Simulation summary

| Formula | Space group | Case | Functional | Ionization energy [eV] |
|---|---|---|---|---|
| Cu<sub>2</sub>MgSe<sub>3</sub>SiTe | #8 | (010) face, 16.3 Å film | HISS | 6.4 |
| Ge9C | - | (010) film, about 8 Å thick, with Si for the outermost Ge | DFT-LDA | 4.8 |
| K3F2Br | Immm | (100) surface, 10.7 Å film | HSEsol | 5.6 |
| half-Heusler AsIrTi | #216 | (110) face, 4.2 Å film | r²SCAN+SOC | 4.0 |
| AlAsB<sub>2</sub>P<sub>2</sub> | #5 | (100) face, 15.4 Å film | DFT-LDA | 5.1 |
| C<sub>3</sub>NH<sub>5</sub>Br | #2 | two-dimensional (2D) nanosheet, 1 layer | DFT-LDA | 7.0 |
| CsAgS3 | C2/c | (001) surface, 10.3 Å film | SCAN+rVV10 | 4.8 |
| CdMgS<sub>3</sub>Zn | #44 | (010) face, 7.9 Å film | MS2 | 6.2 |